Computed values

tavorite LiFe(SO4)F | r²SCAN+U | degree of spin polarisation of a current flowing in the best direction 0.0 % | maximum altermagnetic spin splitting 0.00 eV | mean altermagnetic band splitting 0.000 eV
ZnMn2O3 in #36 | r²SCAN | degree of spin polarisation of a current flowing in the best direction 0.0 % | maximum altermagnetic spin splitting 0.00 eV | mean altermagnetic band splitting 0.000 eV | E(lowest non-altermagnetic order) − E(lowest altermagnetic order) -1.4 meV per magnetic atom
MnSeO3 in #9 | r²SCAN+U | degree of spin polarisation of a current flowing in the best direction 0.0 % | maximum altermagnetic spin splitting 0.00 eV | mean altermagnetic band splitting 0.000 eV | E(lowest non-altermagnetic order) − E(lowest altermagnetic order) -1.3 meV per magnetic atom
pyrite-type NiSe2 | r²SCAN | degree of spin polarisation of a current flowing in the best direction 0.0 % | maximum altermagnetic spin splitting 0.00 eV | mean altermagnetic band splitting 0.000 eV | E(lowest non-altermagnetic order) − E(lowest altermagnetic order) -1.9 meV per magnetic atom
CrCl2 in #141 | r²SCAN+U | degree of spin polarisation of a current flowing in the best direction 0.0 % | maximum altermagnetic spin splitting 0.00 eV | mean altermagnetic band splitting 0.000 eV | E(lowest non-altermagnetic order) − E(lowest altermagnetic order) -0.1 meV per magnetic atom
Cd2Ga3CrO8 in #166 | r²SCAN+U | degree of spin polarisation of a current flowing in the best direction 0.0 % | maximum altermagnetic spin splitting 0.00 eV | mean altermagnetic band splitting 0.000 eV
Ba7Ir6O19 in C2/m | r²SCAN | degree of spin polarisation of a current flowing in the best direction 0.0 % | maximum altermagnetic spin splitting 0.00 eV | mean altermagnetic band splitting 0.000 eV
Cs2KCuF6 in #225 | r²SCAN | degree of spin polarisation of a current flowing in the best direction 0.0 % | maximum altermagnetic spin splitting 0.00 eV | mean altermagnetic band splitting 0.000 eV
Cr2H2F3 in C2/c | r²SCAN | degree of spin polarisation of a current flowing in the best direction 0.0 % | maximum altermagnetic spin splitting 0.00 eV | mean altermagnetic band splitting 0.000 eV | E(lowest non-altermagnetic order) − E(lowest altermagnetic order) -17.8 meV per magnetic atom
CsFeWCl7 in #131 | r²SCAN+rVV10 | degree of spin polarisation of a current flowing in the best direction 0.0 % | maximum altermagnetic spin splitting 0.00 eV | mean altermagnetic band splitting 0.000 eV | E(lowest non-altermagnetic order) − E(lowest altermagnetic order) -3.0 meV per magnetic atom
SrGeRuO5 in #15 | r²SCAN | degree of spin polarisation of a current flowing in the best direction 0.0 % | maximum altermagnetic spin splitting 0.00 eV | mean altermagnetic band splitting 0.000 eV | E(lowest non-altermagnetic order) − E(lowest altermagnetic order) -2.6 meV per magnetic atom
MnAsO4·H2O in C2/c | r²SCAN+U | degree of spin polarisation of a current flowing in the best direction 0.0 % | maximum altermagnetic spin splitting 0.00 eV | mean altermagnetic band splitting 0.000 eV | E(lowest non-altermagnetic order) − E(lowest altermagnetic order) -2.4 meV per magnetic atom
V2SeS in #187 | r²SCAN+rVV10 | degree of spin polarisation of a current flowing in the best direction 0.0 % | maximum altermagnetic spin splitting 0.00 eV | mean altermagnetic band splitting 0.000 eV | E(lowest non-altermagnetic order) − E(lowest altermagnetic order) -107.1 meV per magnetic atom
MgCo2Cl6 in Pnnm | r²SCAN+U+rVV10 | degree of spin polarisation of a current flowing in the best direction 0.0 % | maximum altermagnetic spin splitting 0.00 eV | mean altermagnetic band splitting 0.000 eV | E(lowest non-altermagnetic order) − E(lowest altermagnetic order) -0.7 meV per magnetic atom
CrMoBr6 in #84 | r²SCAN+U+rVV10 | degree of spin polarisation of a current flowing in the best direction 0.0 % | maximum altermagnetic spin splitting 0.00 eV | mean altermagnetic band splitting 0.000 eV | E(lowest non-altermagnetic order) − E(lowest altermagnetic order) -0.6 meV per magnetic atom
RbScCl3 in #74 | r²SCAN+rVV10 | degree of spin polarisation of a current flowing in the best direction 0.0 % | maximum altermagnetic spin splitting 0.00 eV | mean altermagnetic band splitting 0.000 eV
Fe2WTe4 in #121 | r²SCAN | degree of spin polarisation of a current flowing in the best direction 0.0 % | maximum altermagnetic spin splitting 0.00 eV | mean altermagnetic band splitting 0.000 eV | E(lowest non-altermagnetic order) − E(lowest altermagnetic order) -11.0 meV per magnetic atom
MnFeO(PO4) in C2/c | r²SCAN | degree of spin polarisation of a current flowing in the best direction 0.0 % | maximum altermagnetic spin splitting 0.00 eV | mean altermagnetic band splitting 0.000 eV | E(lowest non-altermagnetic order) − E(lowest altermagnetic order) -30.6 meV per magnetic atom
Li2Cu2GeO5 in #5 | r²SCAN | degree of spin polarisation of a current flowing in the best direction 0.0 % | maximum altermagnetic spin splitting 0.00 eV | mean altermagnetic band splitting 0.000 eV | E(lowest non-altermagnetic order) − E(lowest altermagnetic order) -18.0 meV per magnetic atom
Lu2MnFeO6 in #14 | r²SCAN+U | degree of spin polarisation of a current flowing in the best direction 0.0 % | maximum altermagnetic spin splitting 0.00 eV | mean altermagnetic band splitting 0.000 eV | E(lowest non-altermagnetic order) − E(lowest altermagnetic order) 0.0 meV per magnetic atom
Co2O(PO4) in #1 | r²SCAN+U | degree of spin polarisation of a current flowing in the best direction 0.0 % | maximum altermagnetic spin splitting 0.00 eV | mean altermagnetic band splitting 0.000 eV
CrF4 in #14 | r²SCAN+U | degree of spin polarisation of a current flowing in the best direction 0.0 % | maximum altermagnetic spin splitting 0.00 eV | mean altermagnetic band splitting 0.000 eV | E(lowest non-altermagnetic order) − E(lowest altermagnetic order) -0.2 meV per magnetic atom
LiRe2O6 in #136 | r²SCAN | degree of spin polarisation of a current flowing in the best direction 0.0 % | maximum altermagnetic spin splitting 0.00 eV | mean altermagnetic band splitting 0.000 eV
Cu2CoGeS4 in I-42m | r²SCAN | degree of spin polarisation of a current flowing in the best direction 0.0 % | maximum altermagnetic spin splitting 0.00 eV | mean altermagnetic band splitting 0.000 eV
Li3MnFe2F12 in #44 | r²SCAN+U | degree of spin polarisation of a current flowing in the best direction 0.0 % | maximum altermagnetic spin splitting 0.00 eV | mean altermagnetic band splitting 0.000 eV
NbI4 in Cmc21 | r²SCAN+rVV10 | degree of spin polarisation of a current flowing in the best direction 0.0 % | maximum altermagnetic spin splitting 0.00 eV | mean altermagnetic band splitting 0.000 eV
Mn2OCl2 in #119 | r²SCAN+U+rVV10 | degree of spin polarisation of a current flowing in the best direction 0.0 % | maximum altermagnetic spin splitting 0.00 eV | mean altermagnetic band splitting 0.000 eV | E(lowest non-altermagnetic order) − E(lowest altermagnetic order) -1.9 meV per magnetic atom
MoClF2 in Cc | r²SCAN+U | degree of spin polarisation of a current flowing in the best direction 0.0 % | maximum altermagnetic spin splitting 0.00 eV | mean altermagnetic band splitting 0.000 eV | E(lowest non-altermagnetic order) − E(lowest altermagnetic order) -4.4 meV per magnetic atom
perovskite CuSeO3 | r²SCAN | degree of spin polarisation of a current flowing in the best direction 0.0 % | maximum altermagnetic spin splitting 0.00 eV | mean altermagnetic band splitting 0.000 eV
βII-Li2CoSiO4 | r²SCAN+U | degree of spin polarisation of a current flowing in the best direction 0.0 % | maximum altermagnetic spin splitting 0.00 eV | mean altermagnetic band splitting 0.000 eV | E(lowest non-altermagnetic order) − E(lowest altermagnetic order) -5.1 meV per magnetic atom
ScWO4 in #14 | r²SCAN+U | degree of spin polarisation of a current flowing in the best direction 0.0 % | maximum altermagnetic spin splitting 0.00 eV | mean altermagnetic band splitting 0.000 eV | E(lowest non-altermagnetic order) − E(lowest altermagnetic order) -1.3 meV per magnetic atom
TlWCl6 in P42/mmc | r²SCAN+U+rVV10 | degree of spin polarisation of a current flowing in the best direction 0.0 % | maximum altermagnetic spin splitting 0.00 eV | mean altermagnetic band splitting 0.000 eV | E(lowest non-altermagnetic order) − E(lowest altermagnetic order) -2.5 meV per magnetic atom